First-principles data

tetragonal Pt3Al (space group P4/mbm) by r²SCAN+rVV10 → DFT (r2SCAN+rVV10) work of adhesion to the aluminum (001) surface 5.38 J m-2
Tm2NbCo2 (space group Immm) by r²SCAN+rVV10 → DFT (r2SCAN+rVV10) work of adhesion to the aluminum (001) surface 2.94 J m-2, interface energy with Al(001) (r2SCAN+rVV10) 0.10 J m-2, r2SCAN+rVV10 wetting ratio with Al(001) 1.20